- CH₃OH* → CH₂OH* + H* on Cp-precovered Mo(110) (2.3 Cp/nm²), 1.75 nm² of surface per periodic cell: harmonic transition-state theory on optB88-vdW//rev-vdW-DF2 (remark: the same calculation in rev-vdW-DF2 missed its lab check on clean surfaces' barriers) 200 °C forward rate constant, log10(k/s⁻¹) 5.1, 300 °C forward rate constant, log10(k/s⁻¹) 6.4, 400 °C forward rate constant, log10(k/s⁻¹) 7.3, log10 of the reverse rate constant in s⁻¹ at 300 °C, per site at unit coverages 2.0
- the reaction Sc(C2H5)Br2* + H* → ScBr2* + C2H6* on Al/Sc-terminated Al3Sc(111): harmonic transition-state theory on r2SCAN+rVV10//rev-vdW-DF2 (remark: the same calculation in rev-vdW-DF2 missed its lab check on barriers; the saddle is only one stage's, and another may be higher; DFT didn't follow the whole path) log10(k_f/s⁻¹) at 200 °C, per site at unit coverages 5.0, log10(k_f/s⁻¹) at 300 °C, per site at unit coverages 6.5, log10(k_f/s⁻¹) at 400 °C, per site at unit coverages 7.5, log10 of the reverse rate constant in s⁻¹ at 300 °C, per site at unit coverages 7.1
- dissociation of adsorbed CHCHCH into adsorbed CHCHC and H on Rh(211): harmonic transition-state theory on rev-vdW-DF2 (remark: this method missed its lab check on barriers) 200 °C forward rate constant, log10(k/s⁻¹) 12.0, 300 °C forward rate constant, log10(k/s⁻¹) 12.2, 400 °C forward rate constant, log10(k/s⁻¹) 12.4, log10 of the reverse rate constant in s⁻¹ at 300 °C, per site at unit coverages 6.5
- the reaction CH3CH2CH2* → CH3CHCH2* + H* on Ru(0001): harmonic transition-state theory on rev-vdW-DF2 (remark: this method missed its lab check on barriers) 200 °C forward rate constant, log10(k/s⁻¹) 12.5, 300 °C forward rate constant, log10(k/s⁻¹) 12.6, 400 °C forward rate constant, log10(k/s⁻¹) 12.6, log10 of the reverse rate constant in s⁻¹ at 300 °C, per site at unit coverages 7.3
- reaction Ti(NH2)CpCl3* → TiCp(NH)Cl3* + H* on N/Ti-terminated TiN(100): harmonic transition-state theory on RPBE//rev-vdW-DF2 200 °C forward rate constant, log10(k/s⁻¹) -1.9, 300 °C forward rate constant, log10(k/s⁻¹) 0.7, 400 °C forward rate constant, log10(k/s⁻¹) 2.5, log10 of the reverse rate constant in s⁻¹ at 300 °C, per site at unit coverages 6.0
- RuCl₄* + H* -> RuCl₃* + HCl* step on the Ru/Si-terminated CsCl-type RuSi(110) slab: harmonic transition-state theory on RPBE//rev-vdW-DF2 (remark: only an estimate, as no saddle converged) log10(k_f/s⁻¹) at 200 °C, per site at unit coverages 5.6, log10(k_f/s⁻¹) at 300 °C, per site at unit coverages 7.1, log10(k_f/s⁻¹) at 400 °C, per site at unit coverages 8.1, log10 of the reverse rate constant in s⁻¹ at 300 °C, per site at unit coverages 8.8
- Si₃H₈(ads) → SiH₃SiHSiH₃(ads) + H(ads) on Si-terminated tetragonal WSi₂(112): harmonic transition-state theory on RPBE//rev-vdW-DF2 (remark: the reactant is unbound in this method, so this means little) 200 °C forward rate constant, log10(k/s⁻¹) 8.3, 300 °C forward rate constant, log10(k/s⁻¹) 8.9, 400 °C forward rate constant, log10(k/s⁻¹) 9.4
- elementary step CH₃CHCH₂* → CH₃CHCH* + H* on the Ni-terminated (100) surface of δ-Ni₂Si (axes b < a < c): harmonic transition-state theory on rev-vdW-DF2 (remark: this method missed its lab check on barriers) 200 °C forward rate constant, log10(k/s⁻¹) 4.3, 300 °C forward rate constant, log10(k/s⁻¹) 5.8, 400 °C forward rate constant, log10(k/s⁻¹) 6.8, log10 of the reverse rate constant in s⁻¹ at 300 °C, per site at unit coverages 9.1, log₁₀ of the surface reaction probability per collision from the gas phase at 300 °C -0.2
- *CHCHC → *CHC + *CH on the Si-terminated (101̄2) facet of TaSi₂: harmonic transition-state theory on optB88-vdW//rev-vdW-DF2 (remark: the same calculation in rev-vdW-DF2 missed its lab check on barriers; the surface itself rearranges; a much lower path may exist) 200 °C forward rate constant, log10(k/s⁻¹) -6.5, 300 °C forward rate constant, log10(k/s⁻¹) -3.1, 400 °C forward rate constant, log10(k/s⁻¹) -0.6
- reaction Ir(EtCp)* → Ir(cyclo[C(CHCH3)CHCHCHCH])* + H* on Ir(111): harmonic transition-state theory on optB88-vdW//rev-vdW-DF2 (remark: the same calculation in rev-vdW-DF2 missed its lab check on barriers) 200 °C forward rate constant, log10(k/s⁻¹) 5.5, 300 °C forward rate constant, log10(k/s⁻¹) 6.8, 400 °C forward rate constant, log10(k/s⁻¹) 7.7, log10 of the reverse rate constant in s⁻¹ at 300 °C, per site at unit coverages 8.6
- reaction CH2NH2* → CH2* + NH2* on Mo/Si-terminated tetragonal MoSi2(110): harmonic transition-state theory on optB88-vdW//rev-vdW-DF2 (remark: the same calculation in rev-vdW-DF2 missed its lab check on barriers) 200 °C forward rate constant, log10(k/s⁻¹) 2.2, 300 °C forward rate constant, log10(k/s⁻¹) 4.2, 400 °C forward rate constant, log10(k/s⁻¹) 5.6, log10 of the reverse rate constant in s⁻¹ at 300 °C, per site at unit coverages -2.1
- reaction Mo((CH3)3CN)2(NH)* → Mo((CH3)3CN)2* + NH* on Mo/N-terminated β-Mo2N(001): harmonic transition-state theory on RPBE//rev-vdW-DF2 200 °C forward rate constant, log10(k/s⁻¹) 1.5, 300 °C forward rate constant, log10(k/s⁻¹) 3.5, 400 °C forward rate constant, log10(k/s⁻¹) 5.0
- loss of one H atom from adsorbed CH₃CH to the Al/Ir-terminated IrAl(110) surface, leaving CH₂CH* and H*: harmonic transition-state theory on r2SCAN+rVV10//rev-vdW-DF2 (remark: the same calculation in rev-vdW-DF2 missed its lab check on barriers) 200 °C forward rate constant, log10(k/s⁻¹) 9.0, 300 °C forward rate constant, log10(k/s⁻¹) 9.7, 400 °C forward rate constant, log10(k/s⁻¹) 10.1, log10 of the reverse rate constant in s⁻¹ at 300 °C, per site at unit coverages 3.4
- the reaction CNH* → CN* + H* on Si-terminated Mo5Si3(110): harmonic transition-state theory on optB88-vdW//rev-vdW-DF2 (remark: the same calculation in rev-vdW-DF2 missed its lab check on barriers) 200 °C forward rate constant, log10(k/s⁻¹) 6.5, 300 °C forward rate constant, log10(k/s⁻¹) 7.7, 400 °C forward rate constant, log10(k/s⁻¹) 8.5, log10 of the reverse rate constant in s⁻¹ at 300 °C, per site at unit coverages 2.5
- decomposition of adsorbed CHCHC(CHC)CHC to adsorbed CCHCCHC and adsorbed C₂H₂ on the Ni(111) surface: harmonic transition-state theory on r2SCAN+rVV10//rev-vdW-DF2 (remark: the same calculation in rev-vdW-DF2 missed its lab check on barriers) 200 °C forward rate constant, log10(k/s⁻¹) 3.0, 300 °C forward rate constant, log10(k/s⁻¹) 4.8, 400 °C forward rate constant, log10(k/s⁻¹) 6.0, log10 of the reverse rate constant in s⁻¹ at 300 °C, per site at unit coverages 3.9
- reaction of adsorbed SiCl with adsorbed H to form adsorbed HCl and adsorbed Si on tungsten (110): harmonic transition-state theory on RPBE//rev-vdW-DF2 (remark: only an estimate, as no saddle converged) log10(k_f/s⁻¹) at 200 °C, per site at unit coverages -11.0, log10(k_f/s⁻¹) at 300 °C, per site at unit coverages -6.7, log10(k_f/s⁻¹) at 400 °C, per site at unit coverages -3.6, log10 of the reverse rate constant in s⁻¹ at 300 °C, per site at unit coverages 8.5
- reaction TiCpCl3* → Ti(cyclo[CCHCHCHCH])Cl3* + H* on Si-terminated C49-TiSi2(021) (axes a < c < b): harmonic transition-state theory on r2SCAN+rVV10//rev-vdW-DF2 (remark: the same calculation in rev-vdW-DF2 missed its lab check on barriers; further bonds break past the saddle) 200 °C forward rate constant, log10(k/s⁻¹) 2.1, 300 °C forward rate constant, log10(k/s⁻¹) 3.8, 400 °C forward rate constant, log10(k/s⁻¹) 5.0, log10 of the reverse rate constant in s⁻¹ at 300 °C, per site at unit coverages -2.8, log₁₀ of the surface reaction probability per collision from the gas phase at 300 °C -7.4
- AlH(CH₃)(ads) → Al(CH₃)(ads) + H(ads) on Al-terminated Al₃Ti(110): harmonic transition-state theory on r2SCAN+rVV10//rev-vdW-DF2 (remark: the same calculation in rev-vdW-DF2 missed its lab check on barriers) 200 °C forward rate constant, log10(k/s⁻¹) 10.4, 300 °C forward rate constant, log10(k/s⁻¹) 11.0, 400 °C forward rate constant, log10(k/s⁻¹) 11.4, log10 of the reverse rate constant in s⁻¹ at 300 °C, per site at unit coverages 10.8
- the reaction C2H5* → CH3* + CH2* on Si-terminated Mo3Si(110): harmonic transition-state theory on RPBE//rev-vdW-DF2 200 °C forward rate constant, log10(k/s⁻¹) -10.2, 300 °C forward rate constant, log10(k/s⁻¹) -6.3, 400 °C forward rate constant, log10(k/s⁻¹) -3.6, log10 of the reverse rate constant in s⁻¹ at 300 °C, per site at unit coverages -4.0
- reaction IrCp(CO)2* → Ir(CO)2* + (Cp)* on Si-terminated IrSi(011) (axes b < a < c): harmonic transition-state theory on optB88-vdW//rev-vdW-DF2 (remark: the same calculation in rev-vdW-DF2 missed its lab check on barriers) 200 °C forward rate constant, log10(k/s⁻¹) 12.8, 300 °C forward rate constant, log10(k/s⁻¹) 12.9, 400 °C forward rate constant, log10(k/s⁻¹) 13.0, log10 of the reverse rate constant in s⁻¹ at 300 °C, per site at unit coverages 2.5, log₁₀ of the surface reaction probability per collision from the gas phase at 300 °C 0.0
- surface reaction AlH(CH₃)₂(ads) + NiCl₂(ads) → AlH(CH₃)₂Cl(ads) + NiCl(ads) on Al/Ni-terminated NiAl(110): harmonic transition-state theory on rev-vdW-DF2 (remark: this method missed its lab check on barriers; only an estimate, as no saddle converged; further bonds break past the saddle) log10(k_f/s⁻¹) at 200 °C, per site at unit coverages 0.6, log10(k_f/s⁻¹) at 300 °C, per site at unit coverages 2.6, log10(k_f/s⁻¹) at 400 °C, per site at unit coverages 3.9, log10 of the reverse rate constant in s⁻¹ at 300 °C, per site at unit coverages 7.6
- the reaction cyclo[CH(SiH2)CHCHCHCH]* → cyclo[CH(SiH)CHCHCHCH]* + H* on Co/Si-terminated CoSi(100): harmonic transition-state theory on RPBE//rev-vdW-DF2 200 °C forward rate constant, log10(k/s⁻¹) 10.2, 300 °C forward rate constant, log10(k/s⁻¹) 10.8, 400 °C forward rate constant, log10(k/s⁻¹) 11.3
- the reaction NbCp(CO)4* → Nb(CO)4* + (Cp)* on Si-terminated NbSi2(10-12): harmonic transition-state theory on RPBE//rev-vdW-DF2 (remark: the barrier may be far too high, as the path may not begin at the reactant's lowest pose; the reactant is unbound in this method, so this means little) 200 °C forward rate constant, log10(k/s⁻¹) 2.2, 300 °C forward rate constant, log10(k/s⁻¹) 4.1, 400 °C forward rate constant, log10(k/s⁻¹) 5.5
- the reaction RuO3* → RuO2* + O* on Al-terminated RuAl(100): harmonic transition-state theory on optB88-vdW//rev-vdW-DF2 (remark: the same calculation in rev-vdW-DF2 missed its lab check on barriers) 200 °C forward rate constant, log10(k/s⁻¹) 10.0, 300 °C forward rate constant, log10(k/s⁻¹) 10.6, 400 °C forward rate constant, log10(k/s⁻¹) 11.0, log10 of the reverse rate constant in s⁻¹ at 300 °C, per site at unit coverages 1.4, log₁₀ of the surface reaction probability per collision from the gas phase at 300 °C 0.0
- SiH₂I* dissociation to SiH₂* + I* on Si-terminated RhSi(011), a MnP-type structure indexed with b < a < c: harmonic transition-state theory on optB88-vdW//rev-vdW-DF2 (remark: the same calculation in rev-vdW-DF2 missed its lab check on barriers) 200 °C forward rate constant, log10(k/s⁻¹) 12.0, 300 °C forward rate constant, log10(k/s⁻¹) 12.1, 400 °C forward rate constant, log10(k/s⁻¹) 12.2, log10 of the reverse rate constant in s⁻¹ at 300 °C, per site at unit coverages 10.9
- dissociation of adsorbed CH₃CH₂CH₂ into adsorbed CH₃CH₂CH and H on Co(0001): harmonic transition-state theory on rev-vdW-DF2 (remark: this method missed its lab check on barriers) 200 °C forward rate constant, log10(k/s⁻¹) 9.3, 300 °C forward rate constant, log10(k/s⁻¹) 10.0, 400 °C forward rate constant, log10(k/s⁻¹) 10.6, log10 of the reverse rate constant in s⁻¹ at 300 °C, per site at unit coverages 7.6
- the reaction CHNH2* → NH2* + CH* on Cu(111): harmonic transition-state theory on RPBE//rev-vdW-DF2 200 °C forward rate constant, log10(k/s⁻¹) -3.4, 300 °C forward rate constant, log10(k/s⁻¹) -0.7, 400 °C forward rate constant, log10(k/s⁻¹) 1.2, log10 of the reverse rate constant in s⁻¹ at 300 °C, per site at unit coverages 5.2
- surface step Al(CH₃)₃I* + TaI₄* → Al(CH₃)₂I* + Ta(CH₃)I₄* on the aluminum-terminated (110) face of Al₃Ta: harmonic transition-state theory on rev-vdW-DF2 (remark: this method missed its lab check on barriers; only an estimate, as no saddle converged; further bonds break past the saddle) log10(k_f/s⁻¹) at 200 °C, per site at unit coverages -1.8, log10(k_f/s⁻¹) at 300 °C, per site at unit coverages 0.5, log10(k_f/s⁻¹) at 400 °C, per site at unit coverages 2.2, log10 of the reverse rate constant in s⁻¹ at 300 °C, per site at unit coverages 6.0
- CH₃C(CH₂)NH₂(ads) → CH₃C(CH₂)NH(ads) + H(ads) on Si-terminated NiSi₂(111): harmonic transition-state theory on r2SCAN+rVV10//rev-vdW-DF2 (remark: the same calculation in rev-vdW-DF2 missed its lab check on barriers) 200 °C forward rate constant, log10(k/s⁻¹) 7.6, 300 °C forward rate constant, log10(k/s⁻¹) 8.4, 400 °C forward rate constant, log10(k/s⁻¹) 9.0, log10 of the reverse rate constant in s⁻¹ at 300 °C, per site at unit coverages 4.8, log₁₀ of the surface reaction probability per collision from the gas phase at 300 °C 0.0